Simulation summary

[HSE06 hybrid DFT] Pd5V2 (001) surface (space group C2/c, #15), 7.0 Å thick layer: net magnetization = 0.61 μ_B/atom